Computed values

Task: estimate the DFT-PBEsol result for SrEu$_{4}$Mg (P4/mmm, tetragonal).
Answer: magnetization M 5.0 μ_B/atom

Task: estimate the DFT-PBEsol result for Fr$_{2}$KGaCl$_{6}$ (Fm-3m, cubic).
Answer: ΔH$_{f}$ -1.7 eV/atom